Relaxed structures from a DFT study of the etch step (*Ge)2(*GeF)GeF + MeOH(g) → (*Ge)2(*GeF)Ge(OCH3) + HF(g) (MeOH replacing F) on Ge(100)-(2×1), with one F on each dimer atom

They can include metastable forms, forms that only their symmetry keeps from distorting, and reference structures, such as a clean host or a free molecule. Many lattices were held, and may come from another functional. Learned potentials proposed many of the starting structures, and made any amorphous part.

A slab (1 C, 8 F, 56 Ge, 20 H and 1 O atoms), relaxed in r2SCAN+rVV10 with the first 32 atoms held:
86
Lattice="11.3135 0 0 0 11.3135 0 0 0 27.5" pbc="T T F"
H 3.677 0.849 6.007
H 9.331 0.846 6
H 4.808 1.98 6.007
H 10.467 1.982 6
H 0.846 3.674 6
H 6.505 3.677 6.007
H 1.982 4.811 6
H 7.637 4.808 6.007
H 3.674 6.503 6
H 9.334 6.505 6.007
H 4.811 7.639 6
H 10.465 7.637 6.007
H 0.849 9.334 6.007
H 6.503 9.331 6
H 1.98 10.465 6.007
H 7.639 10.467 6
Ge 2.828 0 6.937
Ge 8.485 0 6.937
Ge 0 2.828 6.937
Ge 5.657 2.828 6.937
Ge 2.828 5.657 6.937
Ge 8.485 5.657 6.937
Ge 0 8.485 6.937
Ge 5.657 8.485 6.937
Ge 1.414 1.414 8.352
Ge 7.071 1.414 8.352
Ge 4.243 4.243 8.352
Ge 9.899 4.243 8.352
Ge 1.414 7.071 8.352
Ge 7.071 7.071 8.352
Ge 4.243 9.899 8.352
Ge 9.899 9.899 8.352
Ge 11.295 0.017 9.765
Ge 2.809 2.846 9.769
Ge 8.505 2.809 9.761
Ge 0.017 5.639 9.758
Ge 5.636 5.676 9.763
Ge 2.844 8.468 9.765
Ge 8.47 8.504 9.769
Ge 5.673 11.299 9.757
Ge 4.245 1.411 11.111
Ge 7.07 4.239 11.101
Ge 9.905 7.067 11.113
Ge 1.413 9.897 11.116
Ge 9.902 1.417 11.249
Ge 1.403 4.245 11.247
Ge 4.236 7.069 11.247
Ge 7.071 9.915 11.241
Ge 5.68 2.81 12.487
Ge 8.503 5.628 12.483
Ge 0.01 8.473 12.51
Ge 2.833 11.309 12.501
Ge 8.479 0.021 12.708
Ge 11.3 2.838 12.715
Ge 2.817 5.651 12.7
Ge 5.654 8.5 12.678
Ge 1.465 1.364 14.032
Ge 4.285 4.157 13.983
Ge 7.157 7.047 13.959
Ge 4.199 9.942 14.038
Ge 9.965 9.873 14.024
Ge 7.048 1.512 14.069
Ge 9.801 4.265 14.071
Ge 1.376 7.112 14.064
Ge 9.015 7.975 15.219
Ge 5.156 0.518 15.252
Ge 3.366 2.293 15.252
Ge 7.828 3.483 15.329
Ge 5.923 5.414 15.279
Ge 10.767 6.174 15.253
Ge 2.332 8.993 15.294
Ge 0.545 10.785 15.271
F 4.604 6.674 15.719
F 5.567 0.075 16.892
F 2.974 2.796 16.881
F 8.38 2.919 16.911
F 11.07 5.803 16.937
F 8.495 8.329 16.863
F 0.09 11.222 16.899
F 2.712 8.629 16.958
O 5.937 5.469 17.321
H 5.318 6.208 17.465
H 7.665 6.499 17.937
H 7.715 4.698 18.015
C 7.115 5.589 18.181
H 6.76 5.609 19.21

A slab (1 C, 8 F, 56 Ge, 20 H and 1 O atoms), relaxed in r2SCAN+rVV10 with the first 32 atoms held:
86
Lattice="11.3135 0 0 0 11.3135 0 0 0 27.5" pbc="T T F"
H 3.677 0.849 6.007
H 9.331 0.846 6
H 4.808 1.98 6.007
H 10.467 1.982 6
H 0.846 3.674 6
H 6.505 3.677 6.007
H 1.982 4.811 6
H 7.637 4.808 6.007
H 3.674 6.503 6
H 9.334 6.505 6.007
H 4.811 7.639 6
H 10.465 7.637 6.007
H 0.849 9.334 6.007
H 6.503 9.331 6
H 1.98 10.465 6.007
H 7.639 10.467 6
Ge 2.828 0 6.937
Ge 8.485 0 6.937
Ge 0 2.828 6.937
Ge 5.657 2.828 6.937
Ge 2.828 5.657 6.937
Ge 8.485 5.657 6.937
Ge 0 8.485 6.937
Ge 5.657 8.485 6.937
Ge 1.414 1.414 8.352
Ge 7.071 1.414 8.352
Ge 4.243 4.243 8.352
Ge 9.899 4.243 8.352
Ge 1.414 7.071 8.352
Ge 7.071 7.071 8.352
Ge 4.243 9.899 8.352
Ge 9.899 9.899 8.352
Ge 11.297 0.016 9.763
Ge 2.812 2.847 9.766
Ge 8.504 2.811 9.759
Ge 0.02 5.639 9.759
Ge 5.634 5.679 9.764
Ge 2.844 8.47 9.767
Ge 8.467 8.501 9.767
Ge 5.674 11.292 9.758
Ge 4.241 1.403 11.105
Ge 7.071 4.243 11.101
Ge 9.907 7.072 11.109
Ge 1.413 9.9 11.118
Ge 9.9 1.416 11.239
Ge 1.422 4.257 11.247
Ge 7.057 9.891 11.247
Ge 4.239 7.077 11.251
Ge 5.66 2.819 12.474
Ge 8.49 5.654 12.482
Ge 0.004 8.48 12.506
Ge 2.83 11.312 12.504
Ge 0.006 2.835 12.686
Ge 2.828 5.674 12.714
Ge 5.642 8.486 12.718
Ge 8.478 11.311 12.681
Ge 1.463 1.376 14.025
Ge 7.018 1.459 14.02
Ge 4.31 4.189 13.999
Ge 9.855 4.295 14.023
Ge 7.124 7.007 14.015
Ge 9.948 9.865 14.018
Ge 1.373 7.141 14.069
Ge 4.171 9.945 14.062
Ge 6.197 5.101 15.232
Ge 9.005 7.969 15.236
Ge 5.131 0.528 15.26
Ge 3.358 2.321 15.251
Ge 7.979 3.335 15.258
Ge 10.784 6.185 15.262
Ge 2.286 9.03 15.328
Ge 0.511 10.811 15.259
F 4.149 7.107 15.686
H 4.629 6.576 16.376
F 5.574 0.113 16.896
F 2.944 2.783 16.882
F 8.38 2.932 16.911
O 5.553 5.544 16.877
F 11.154 5.759 16.913
F 8.539 8.376 16.875
F 0.029 11.28 16.868
F 2.532 8.798 17.035
H 7.052 6.729 17.756
C 6.477 5.821 17.956
H 7.148 4.97 18.097
H 5.874 5.957 18.853

A slab (1 C, 8 F, 56 Ge, 20 H and 1 O atoms), relaxed in r2SCAN+rVV10 with the first 32 atoms held:
86
Lattice="11.3135 0 0 0 11.3135 0 0 0 27.5" pbc="T T F"
H 3.677 0.849 6.007
H 9.331 0.846 6
H 4.808 1.98 6.007
H 10.467 1.982 6
H 0.846 3.674 6
H 6.505 3.677 6.007
H 1.982 4.811 6
H 7.637 4.808 6.007
H 3.674 6.503 6
H 9.334 6.505 6.007
H 4.811 7.639 6
H 10.465 7.637 6.007
H 0.849 9.334 6.007
H 6.503 9.331 6
H 1.98 10.465 6.007
H 7.639 10.467 6
Ge 2.828 0 6.937
Ge 8.485 0 6.937
Ge 0 2.828 6.937
Ge 5.657 2.828 6.937
Ge 2.828 5.657 6.937
Ge 8.485 5.657 6.937
Ge 0 8.485 6.937
Ge 5.657 8.485 6.937
Ge 1.414 1.414 8.352
Ge 7.071 1.414 8.352
Ge 4.243 4.243 8.352
Ge 9.899 4.243 8.352
Ge 1.414 7.071 8.352
Ge 7.071 7.071 8.352
Ge 4.243 9.899 8.352
Ge 9.899 9.899 8.352
Ge 11.294 0.023 9.761
Ge 2.807 2.846 9.764
Ge 8.502 2.812 9.764
Ge 0.019 5.638 9.761
Ge 5.643 5.675 9.763
Ge 2.845 8.469 9.764
Ge 8.469 8.498 9.765
Ge 5.675 11.295 9.762
Ge 4.242 1.414 11.106
Ge 7.075 4.244 11.114
Ge 9.901 7.064 11.113
Ge 1.41 9.903 11.105
Ge 9.9 1.419 11.247
Ge 1.411 4.243 11.248
Ge 4.246 7.072 11.242
Ge 7.073 9.897 11.242
Ge 5.649 2.835 12.488
Ge 8.507 5.637 12.508
Ge 11.306 8.494 12.487
Ge 2.832 11.309 12.49
Ge 8.479 0.006 12.691
Ge 11.309 2.834 12.711
Ge 2.823 5.667 12.691
Ge 5.664 8.48 12.699
Ge 1.47 1.36 14.025
Ge 7.021 1.481 14.013
Ge 4.28 4.197 14.03
Ge 7.14 7.007 14.022
Ge 1.345 7.122 14.012
Ge 4.194 9.946 14.032
Ge 9.946 9.861 14.029
Ge 9.855 4.287 14.086
Ge 5.147 0.522 15.25
Ge 3.356 2.298 15.258
Ge 7.95 3.343 15.299
Ge 6.179 5.125 15.254
Ge 10.797 6.193 15.299
Ge 9.015 7.969 15.266
Ge 2.302 8.995 15.251
Ge 0.529 10.788 15.256
F 5.585 0.093 16.881
F 2.926 2.726 16.893
F 8.319 2.68 16.87
F 5.751 5.639 16.876
F 0.145 5.82 16.869
F 8.497 8.414 16.879
F 2.714 8.556 16.886
F 0.095 11.218 16.889
O 8.615 5.529 17.145
H 7.93 6.172 17.375
H 9.872 4.271 18.162
C 9.134 5.031 18.4
H 8.328 4.582 18.984
H 9.612 5.842 18.953

A slab (1 C, 8 F, 56 Ge, 20 H and 1 O atoms), relaxed in r2SCAN+rVV10 with the first 32 atoms held:
86
Lattice="11.3135 0 0 0 11.3135 0 0 0 27.5" pbc="T T F"
H 3.677 0.849 6.007
H 9.331 0.846 6
H 4.808 1.98 6.007
H 10.467 1.982 6
H 0.846 3.674 6
H 6.505 3.677 6.007
H 1.982 4.811 6
H 7.637 4.808 6.007
H 3.674 6.503 6
H 9.334 6.505 6.007
H 4.811 7.639 6
H 10.465 7.637 6.007
H 0.849 9.334 6.007
H 6.503 9.331 6
H 1.98 10.465 6.007
H 7.639 10.467 6
Ge 2.828 0 6.937
Ge 8.485 0 6.937
Ge 0 2.828 6.937
Ge 5.657 2.828 6.937
Ge 2.828 5.657 6.937
Ge 8.485 5.657 6.937
Ge 0 8.485 6.937
Ge 5.657 8.485 6.937
Ge 1.414 1.414 8.352
Ge 7.071 1.414 8.352
Ge 4.243 4.243 8.352
Ge 9.899 4.243 8.352
Ge 1.414 7.071 8.352
Ge 7.071 7.071 8.352
Ge 4.243 9.899 8.352
Ge 9.899 9.899 8.352
Ge 11.296 0.016 9.767
Ge 2.808 2.847 9.768
Ge 8.504 2.81 9.76
Ge 0.017 5.64 9.757
Ge 5.635 5.678 9.761
Ge 2.844 8.469 9.766
Ge 8.47 8.505 9.767
Ge 5.673 11.299 9.755
Ge 4.244 1.411 11.108
Ge 7.07 4.242 11.098
Ge 9.906 7.069 11.109
Ge 1.415 9.898 11.121
Ge 9.901 1.417 11.247
Ge 1.403 4.246 11.245
Ge 4.239 7.072 11.247
Ge 7.072 9.916 11.239
Ge 5.678 2.812 12.482
Ge 8.506 5.632 12.479
Ge 0.009 8.472 12.509
Ge 2.837 11.309 12.504
Ge 8.478 0.02 12.706
Ge 11.301 2.836 12.709
Ge 2.821 5.65 12.695
Ge 5.66 8.501 12.68
Ge 1.462 1.364 14.031
Ge 4.286 4.158 13.98
Ge 7.163 7.045 13.959
Ge 4.205 9.942 14.042
Ge 9.964 9.871 14.023
Ge 7.045 1.512 14.063
Ge 9.803 4.266 14.065
Ge 1.378 7.11 14.058
Ge 3.36 2.297 15.249
Ge 9.022 7.972 15.222
Ge 5.152 0.526 15.253
Ge 7.831 3.481 15.32
Ge 5.931 5.409 15.272
Ge 10.777 6.169 15.252
Ge 2.332 8.992 15.287
Ge 0.546 10.78 15.262
F 4.604 6.666 15.709
F 5.562 0.104 16.899
F 2.979 2.794 16.882
F 8.371 2.925 16.907
F 11.113 5.781 16.926
F 8.502 8.335 16.863
F 0.101 11.206 16.895
F 2.702 8.637 16.955
O 5.944 5.462 17.311
H 5.309 6.187 17.456
H 7.641 6.54 17.934
H 7.753 4.74 17.974
C 7.125 5.607 18.163
H 6.778 5.591 19.195

A slab (1 C, 8 F, 56 Ge, 20 H and 1 O atoms), relaxed in r2SCAN+rVV10 with the first 32 atoms held:
86
Lattice="11.3135 0 0 0 11.3135 0 0 0 27.5" pbc="T T F"
H 3.677 0.849 6.007
H 9.331 0.846 6
H 4.808 1.98 6.007
H 10.467 1.982 6
H 0.846 3.674 6
H 6.505 3.677 6.007
H 1.982 4.811 6
H 7.637 4.808 6.007
H 3.674 6.503 6
H 9.334 6.505 6.007
H 4.811 7.639 6
H 10.465 7.637 6.007
H 0.849 9.334 6.007
H 6.503 9.331 6
H 1.98 10.465 6.007
H 7.639 10.467 6
Ge 2.828 0 6.937
Ge 8.485 0 6.937
Ge 0 2.828 6.937
Ge 5.657 2.828 6.937
Ge 2.828 5.657 6.937
Ge 8.485 5.657 6.937
Ge 0 8.485 6.937
Ge 5.657 8.485 6.937
Ge 1.414 1.414 8.352
Ge 7.071 1.414 8.352
Ge 4.243 4.243 8.352
Ge 9.899 4.243 8.352
Ge 1.414 7.071 8.352
Ge 7.071 7.071 8.352
Ge 4.243 9.899 8.352
Ge 9.899 9.899 8.352
Ge 11.294 0.024 9.761
Ge 2.808 2.845 9.763
Ge 8.502 2.812 9.764
Ge 0.018 5.638 9.761
Ge 5.643 5.675 9.762
Ge 2.846 8.469 9.764
Ge 8.469 8.498 9.765
Ge 5.674 11.295 9.762
Ge 4.241 1.416 11.107
Ge 7.076 4.245 11.114
Ge 9.9 7.065 11.111
Ge 1.412 9.905 11.104
Ge 9.899 1.419 11.247
Ge 1.411 4.242 11.246
Ge 4.247 7.071 11.242
Ge 7.073 9.897 11.243
Ge 5.65 2.836 12.486
Ge 8.505 5.639 12.509
Ge 11.306 8.497 12.481
Ge 2.832 11.311 12.492
Ge 8.478 0.007 12.692
Ge 11.306 2.837 12.71
Ge 2.823 5.665 12.687
Ge 5.666 8.479 12.701
Ge 1.463 1.361 14.026
Ge 7.02 1.483 14.013
Ge 4.278 4.194 14.025
Ge 7.137 7.006 14.028
Ge 1.351 7.128 14.003
Ge 4.197 9.948 14.032
Ge 9.942 9.854 14.024
Ge 9.855 4.291 14.084
Ge 2.303 8.999 15.248
Ge 5.145 0.528 15.252
Ge 3.352 2.3 15.255
Ge 7.952 3.344 15.299
Ge 6.174 5.123 15.255
Ge 10.807 6.198 15.289
Ge 9.016 7.965 15.269
Ge 0.524 10.785 15.254
F 5.574 0.114 16.889
F 2.932 2.741 16.888
F 8.322 2.674 16.866
F 5.752 5.635 16.881
F 0.15 5.825 16.861
F 8.516 8.447 16.874
F 2.721 8.552 16.88
F 0.094 11.212 16.889
O 8.6 5.521 17.169
H 7.867 6.099 17.422
H 9.942 4.309 18.129
C 9.155 5.006 18.401
H 8.385 4.479 18.969
H 9.581 5.822 18.989

A slab (1 C, 7 F, 56 Ge, 19 H and 1 O atoms), relaxed in r2SCAN+rVV10 with the first 32 atoms held:
84
Lattice="11.3135 0 0 0 11.3135 0 0 0 27.5" pbc="T T F"
H 3.677 0.849 6.007
H 9.331 0.846 6
H 4.808 1.98 6.007
H 10.467 1.982 6
H 0.846 3.674 6
H 6.505 3.677 6.007
H 1.982 4.811 6
H 7.637 4.808 6.007
H 3.674 6.503 6
H 9.334 6.505 6.007
H 4.811 7.639 6
H 10.465 7.637 6.007
H 0.849 9.334 6.007
H 6.503 9.331 6
H 1.98 10.465 6.007
H 7.639 10.467 6
Ge 2.828 0 6.937
Ge 8.485 0 6.937
Ge 0 2.828 6.937
Ge 5.657 2.828 6.937
Ge 2.828 5.657 6.937
Ge 8.485 5.657 6.937
Ge 0 8.485 6.937
Ge 5.657 8.485 6.937
Ge 1.414 1.414 8.352
Ge 7.071 1.414 8.352
Ge 4.243 4.243 8.352
Ge 9.899 4.243 8.352
Ge 1.414 7.071 8.352
Ge 7.071 7.071 8.352
Ge 4.243 9.899 8.352
Ge 9.899 9.899 8.352
Ge 11.294 0.019 9.761
Ge 2.812 2.845 9.763
Ge 8.502 2.812 9.763
Ge 0.018 5.639 9.761
Ge 5.638 5.675 9.761
Ge 2.844 8.469 9.764
Ge 8.469 8.502 9.764
Ge 5.675 11.295 9.761
Ge 4.246 1.414 11.109
Ge 7.071 4.244 11.107
Ge 9.899 7.068 11.111
Ge 1.412 9.901 11.109
Ge 9.899 1.415 11.243
Ge 1.416 4.244 11.243
Ge 4.242 7.073 11.242
Ge 7.07 9.899 11.244
Ge 2.829 0.001 12.491
Ge 5.657 2.832 12.491
Ge 8.482 5.657 12.493
Ge 0 8.485 12.493
Ge 8.485 0 12.695
Ge 0.002 2.83 12.695
Ge 2.835 5.654 12.696
Ge 5.662 8.479 12.698
Ge 1.471 1.369 14.028
Ge 7.021 1.468 14.025
Ge 4.319 4.208 14.03
Ge 9.849 4.294 14.026
Ge 7.111 7 14.036
Ge 1.368 7.122 14.029
Ge 9.948 9.847 14.029
Ge 4.195 9.95 14.026
Ge 5.133 0.526 15.257
Ge 3.358 2.325 15.254
Ge 7.976 3.341 15.269
Ge 6.202 5.114 15.324
Ge 10.793 6.181 15.26
Ge 8.997 7.959 15.256
Ge 2.299 9.02 15.256
Ge 0.517 10.8 15.256
H 3.865 6.219 16.695
F 5.569 0.063 16.879
F 2.93 2.779 16.881
F 8.444 2.869 16.878
F 11.248 5.747 16.885
H 5.14 7.463 16.903
F 8.538 8.383 16.883
F 2.7 8.617 16.91
F 0.09 11.227 16.889
O 5.803 5.478 17.007
C 4.797 6.47 17.221
H 4.589 6.496 18.291

A slab (1 C, 7 F, 56 Ge, 19 H and 1 O atoms), relaxed in r2SCAN+rVV10 with the first 32 atoms held:
84
Lattice="11.3135 0 0 0 11.3135 0 0 0 27.5" pbc="T T F"
H 3.677 0.849 6.007
H 9.331 0.846 6
H 4.808 1.98 6.007
H 10.467 1.982 6
H 0.846 3.674 6
H 6.505 3.677 6.007
H 1.982 4.811 6
H 7.637 4.808 6.007
H 3.674 6.503 6
H 9.334 6.505 6.007
H 4.811 7.639 6
H 10.465 7.637 6.007
H 0.849 9.334 6.007
H 6.503 9.331 6
H 1.98 10.465 6.007
H 7.639 10.467 6
Ge 2.828 0 6.937
Ge 8.485 0 6.937
Ge 0 2.828 6.937
Ge 5.657 2.828 6.937
Ge 2.828 5.657 6.937
Ge 8.485 5.657 6.937
Ge 0 8.485 6.937
Ge 5.657 8.485 6.937
Ge 1.414 1.414 8.352
Ge 7.071 1.414 8.352
Ge 4.243 4.243 8.352
Ge 9.899 4.243 8.352
Ge 1.414 7.071 8.352
Ge 7.071 7.071 8.352
Ge 4.243 9.899 8.352
Ge 9.899 9.899 8.352
Ge 11.293 0.02 9.76
Ge 2.811 2.846 9.764
Ge 8.501 2.814 9.764
Ge 0.016 5.639 9.763
Ge 5.639 5.675 9.762
Ge 2.847 8.467 9.763
Ge 8.469 8.501 9.765
Ge 5.676 11.294 9.76
Ge 4.247 1.414 11.106
Ge 7.069 4.244 11.114
Ge 9.893 7.064 11.115
Ge 1.411 9.899 11.103
Ge 9.898 1.416 11.243
Ge 1.412 4.243 11.245
Ge 4.245 7.072 11.245
Ge 7.072 9.9 11.244
Ge 2.826 0.003 12.481
Ge 5.662 2.821 12.494
Ge 8.479 5.653 12.508
Ge 0.003 8.48 12.488
Ge 8.484 0.006 12.698
Ge 11.31 2.829 12.699
Ge 2.832 5.652 12.694
Ge 5.665 8.482 12.698
Ge 1.472 1.365 14.025
Ge 7.033 1.479 14.047
Ge 4.301 4.187 14.019
Ge 9.842 4.286 14.043
Ge 7.112 7.009 14.05
Ge 1.37 7.12 14.026
Ge 9.959 9.853 14.018
Ge 4.196 9.958 14.01
Ge 9.016 7.967 15.245
Ge 5.137 0.522 15.254
Ge 3.354 2.311 15.263
Ge 7.939 3.386 15.293
Ge 6.117 5.15 15.316
Ge 10.795 6.179 15.257
Ge 2.32 9.008 15.251
Ge 0.532 10.79 15.255
F 5.562 0.048 16.877
F 2.903 2.734 16.891
F 8.363 2.965 16.934
O 5.486 5.49 16.93
F 11.214 5.754 16.894
F 8.605 8.403 16.887
F 2.779 8.574 16.876
F 0.092 11.22 16.884
H 6.551 7.144 17.65
C 6.339 6.102 17.909
H 7.281 5.553 18.024
H 5.797 6.07 18.855

A slab (1 C, 7 F, 56 Ge, 19 H and 1 O atoms), relaxed in r2SCAN+rVV10 with the first 32 atoms held:
84
Lattice="11.3135 0 0 0 11.3135 0 0 0 27.5" pbc="T T F"
H 3.677 0.849 6.007
H 9.331 0.846 6
H 4.808 1.98 6.007
H 10.467 1.982 6
H 0.846 3.674 6
H 6.505 3.677 6.007
H 1.982 4.811 6
H 7.637 4.808 6.007
H 3.674 6.503 6
H 9.334 6.505 6.007
H 4.811 7.639 6
H 10.465 7.637 6.007
H 0.849 9.334 6.007
H 6.503 9.331 6
H 1.98 10.465 6.007
H 7.639 10.467 6
Ge 2.828 0 6.937
Ge 8.485 0 6.937
Ge 0 2.828 6.937
Ge 5.657 2.828 6.937
Ge 2.828 5.657 6.937
Ge 8.485 5.657 6.937
Ge 0 8.485 6.937
Ge 5.657 8.485 6.937
Ge 1.414 1.414 8.352
Ge 7.071 1.414 8.352
Ge 4.243 4.243 8.352
Ge 9.899 4.243 8.352
Ge 1.414 7.071 8.352
Ge 7.071 7.071 8.352
Ge 4.243 9.899 8.352
Ge 9.899 9.899 8.352
Ge 11.295 0.019 9.761
Ge 2.813 2.845 9.766
Ge 8.5 2.813 9.765
Ge 0.02 5.637 9.761
Ge 5.639 5.675 9.763
Ge 2.847 8.466 9.763
Ge 8.468 8.502 9.764
Ge 5.674 11.298 9.763
Ge 4.249 1.42 11.116
Ge 7.07 4.244 11.114
Ge 9.901 7.067 11.105
Ge 1.415 9.9 11.105
Ge 9.898 1.415 11.243
Ge 1.415 4.241 11.246
Ge 4.242 7.068 11.246
Ge 7.07 9.9 11.244
Ge 5.659 2.837 12.508
Ge 8.495 5.652 12.493
Ge 0.002 8.484 12.484
Ge 2.835 11.309 12.49
Ge 8.484 0.002 12.697
Ge 11.311 2.827 12.697
Ge 2.834 5.648 12.702
Ge 5.661 8.482 12.696
Ge 1.465 1.356 14.02
Ge 7.029 1.472 14.04
Ge 9.843 4.284 14.041
Ge 7.132 7.016 14.019
Ge 1.362 7.119 14.021
Ge 9.953 9.845 14.021
Ge 4.195 9.945 14.032
Ge 4.31 4.206 14.056
Ge 3.35 2.3 15.248
Ge 5.137 0.522 15.259
Ge 7.94 3.372 15.282
Ge 6.181 5.192 15.314
Ge 10.792 6.177 15.26
Ge 9.007 7.965 15.261
Ge 2.306 9 15.26
Ge 0.523 10.786 15.257
F 5.56 0.117 16.9
F 2.91 2.703 16.892
F 8.363 2.95 16.924
F 11.246 5.744 16.887
O 5.859 5.804 16.939
F 8.584 8.422 16.886
F 2.736 8.553 16.889
F 0.085 11.228 16.883
H 4.354 4.532 17.665
C 5.346 4.905 17.936
H 6.027 4.062 18.096
H 5.269 5.48 18.859

A slab (1 C, 7 F, 56 Ge, 19 H and 1 O atoms), relaxed in r2SCAN+rVV10 with the first 32 atoms held:
84
Lattice="11.3135 0 0 0 11.3135 0 0 0 27.5" pbc="T T F"
H 3.677 0.848 6.007
H 9.331 0.846 6
H 4.808 1.98 6.007
H 10.467 1.982 6
H 0.846 3.674 6
H 6.505 3.677 6.007
H 1.982 4.811 6
H 7.637 4.808 6.007
H 3.674 6.503 6
H 9.334 6.505 6.007
H 4.811 7.639 6
H 10.465 7.637 6.007
H 0.848 9.334 6.007
H 6.503 9.331 6
H 1.98 10.465 6.007
H 7.639 10.467 6
Ge 2.828 0 6.937
Ge 8.485 0 6.937
Ge 0 2.828 6.937
Ge 5.657 2.828 6.937
Ge 2.828 5.657 6.937
Ge 8.485 5.657 6.937
Ge 0 8.485 6.937
Ge 5.657 8.485 6.937
Ge 1.414 1.414 8.352
Ge 7.071 1.414 8.352
Ge 4.243 4.243 8.352
Ge 9.899 4.243 8.352
Ge 1.414 7.071 8.352
Ge 7.071 7.071 8.352
Ge 4.243 9.899 8.352
Ge 9.899 9.899 8.352
Ge 11.295 0.018 9.764
Ge 2.812 2.845 9.765
Ge 8.501 2.813 9.766
Ge 0.017 5.639 9.764
Ge 5.64 5.674 9.764
Ge 2.848 8.466 9.765
Ge 8.469 8.501 9.767
Ge 5.675 11.295 9.763
Ge 4.245 1.413 11.112
Ge 7.07 4.242 11.116
Ge 9.897 7.067 11.119
Ge 1.416 9.899 11.111
Ge 9.9 1.416 11.245
Ge 1.414 4.243 11.246
Ge 4.246 7.071 11.247
Ge 7.07 9.898 11.247
Ge 5.659 2.822 12.498
Ge 8.481 5.654 12.507
Ge 0.007 8.482 12.497
Ge 2.83 11.312 12.496
Ge 8.485 0.003 12.698
Ge 0.001 2.828 12.701
Ge 2.832 5.654 12.699
Ge 5.664 8.479 12.704
Ge 1.469 1.361 14.034
Ge 7.029 1.47 14.042
Ge 4.299 4.188 14.026
Ge 9.845 4.285 14.041
Ge 1.372 7.122 14.039
Ge 9.957 9.852 14.025
Ge 4.196 9.951 14.031
Ge 7.109 7.002 14.053
Ge 9.011 7.964 15.245
Ge 5.138 0.524 15.268
Ge 3.353 2.309 15.27
Ge 7.944 3.373 15.279
Ge 6.128 5.134 15.317
Ge 10.791 6.179 15.259
Ge 2.315 9.008 15.276
Ge 0.525 10.79 15.272
F 5.569 0.083 16.898
F 2.912 2.725 16.902
F 8.366 2.945 16.92
O 5.524 5.47 16.943
F 11.19 5.76 16.904
F 8.601 8.396 16.89
F 2.754 8.581 16.907
F 0.081 11.226 16.898
H 6.918 6.843 17.712
C 6.447 5.887 17.962
H 7.217 5.126 18.131
H 5.862 6.008 18.874

A slab (1 C, 7 F, 56 Ge, 19 H and 1 O atoms), relaxed in r2SCAN+rVV10 with the first 32 atoms held:
84
Lattice="11.3135 0 0 0 11.3135 0 0 0 27.5" pbc="T T F"
H 3.677 0.849 6.007
H 9.331 0.846 6
H 4.808 1.98 6.007
H 10.467 1.982 6
H 0.846 3.674 6
H 6.505 3.677 6.007
H 1.982 4.811 6
H 7.637 4.808 6.007
H 3.674 6.503 6
H 9.334 6.505 6.007
H 4.811 7.639 6
H 10.465 7.637 6.007
H 0.849 9.334 6.007
H 6.503 9.331 6
H 1.98 10.465 6.007
H 7.639 10.467 6
Ge 2.828 0 6.937
Ge 8.485 0 6.937
Ge 0 2.828 6.937
Ge 5.657 2.828 6.937
Ge 2.828 5.657 6.937
Ge 8.485 5.657 6.937
Ge 0 8.485 6.937
Ge 5.657 8.485 6.937
Ge 1.414 1.414 8.352
Ge 7.071 1.414 8.352
Ge 4.243 4.243 8.352
Ge 9.899 4.243 8.352
Ge 1.414 7.071 8.352
Ge 7.071 7.071 8.352
Ge 4.243 9.899 8.352
Ge 9.899 9.899 8.352
Ge 11.293 0.02 9.76
Ge 2.812 2.845 9.765
Ge 8.5 2.814 9.764
Ge 0.017 5.639 9.763
Ge 5.638 5.675 9.762
Ge 2.845 8.468 9.762
Ge 8.47 8.5 9.765
Ge 5.676 11.294 9.761
Ge 4.246 1.412 11.109
Ge 7.068 4.245 11.112
Ge 9.897 7.066 11.116
Ge 1.411 9.901 11.103
Ge 9.897 1.415 11.242
Ge 1.413 4.242 11.245
Ge 4.242 7.072 11.244
Ge 7.07 9.897 11.244
Ge 2.826 -0.001 12.486
Ge 5.656 2.827 12.493
Ge 8.476 5.658 12.505
Ge 0.003 8.484 12.49
Ge 8.482 0.004 12.696
Ge 11.309 2.829 12.696
Ge 2.83 5.655 12.695
Ge 5.661 8.479 12.699
Ge 1.468 1.364 14.023
Ge 7.025 1.474 14.035
Ge 4.299 4.193 14.024
Ge 9.84 4.287 14.036
Ge 1.367 7.122 14.029
Ge 9.955 9.853 14.021
Ge 4.192 9.952 14.019
Ge 7.105 7.005 14.052
Ge 9.009 7.964 15.242
Ge 5.132 0.524 15.253
Ge 3.351 2.311 15.258
Ge 7.94 3.375 15.274
Ge 6.126 5.138 15.321
Ge 10.788 6.18 15.253
Ge 2.313 9.007 15.263
Ge 0.522 10.796 15.261
F 5.565 0.081 16.882
F 2.905 2.717 16.892
F 8.366 2.943 16.913
O 5.521 5.473 16.946
F 11.189 5.76 16.897
F 8.6 8.396 16.887
F 2.777 8.547 16.879
F 0.072 11.239 16.884
H 6.98 6.772 17.726
C 6.443 5.852 17.982
H 7.158 5.048 18.184
H 5.843 6.031 18.874
